Calculated properties

We ran HSE06@PBE on a (11-20)-oriented surface of HfSiC2 (space group P3m1) (film 5.0 angstroms in thickness) and found that its conduction band minimum below the vacuum level is 2.84 eV.